Formula	Space group	Theory	Formation energy from the elements [eV per atom]
Na$_2$CsP	R$\bar{3}$m	HSE	-0.29